Crystal & Space group & Case & Method & Remark & Result \\
\hline
BaMgCu2P2 & P-3m1 & - & WC & doubtful: it includes the strain energy of another functional's geometry & energy of formation -0.64 eV/atom \\
MnAg$_8$Cu$_2$ & C2/m & - & DFT-HSE06 & - & density of states within about 0.4 eV of the Fermi level 0.246 states/eV per atom; spin polarisation near the Fermi level -5.97 %; largest spin moment on one atom 4.602 μB \\
Ca$_2$Pt$_2$GaSn$_3$ & Cm & - & DFT-r2SCAN & - & density of states within about 0.2 eV of the Fermi level 0.302 states/eV per atom \\
Si$_2$H$_7$NS & Cc & +1.5% (001) biaxial strain, out-of-plane dimension fixed & r2SCAN+rVV10 & - & calculated smallest direct gap 3.334 eV \\
VTi2Si2C5 & P3m1 & on the lattice of NbTi2Si2C5 & revTPSS & - & net moment 0.07 μB/atom \\
Fe$_5$Co$_6$Ga & Cmmm & strained +2.25% in shear between [001] and [010] & DFT-HSE06 & - & density of states within about 0.4 eV of the Fermi level 0.134 states/eV per atom; spin polarisation near the Fermi level 79.68 %; largest spin moment on one atom 3.249 μB \\
Ba$_3$BiAs$_4$ & Immm & - & r2SCAN+SOC & doubtful & density of states within about 0.2 eV of the Fermi level 0.384 states/eV per atom \\
SbGaO$_2$Se & P4mm & - & MACE-MPA-0 (machine-learned potential) & - & elastic constant C11 126.9 GPa; elastic constant C12 94.96 GPa; elastic constant C13 45.11 GPa; elastic constant C33 120.3 GPa; elastic constant C44 -2.15 GPa \\
MgY$_2$Zn$_2$Cd$_2$ & P1 & - & DFT-HSE06 & - & calculated band gap 0.00 eV \\
Mg$_7$Tl & P$\bar{6}$m2 & - & DFT (LDA) & - & density of states within about 0.2 eV of the Fermi level 0.392 states/eV per atom \\
Ca4Ag3Ge & R-3m & +0.8% uniaxial strain along [11-20] & DFT-r2SCAN & - & density of states within about 0.2 eV of the Fermi level 0.419 states/eV per atom; energy relative to the unstrained cell 0.239 meV/atom; uniaxial stress, positive in tension 0.515 GPa \\
InAl2P2As & P3m1 & - & PET-MAD-S 1.6 (machine-learned potential) & - & bulk modulus 71 GPa \\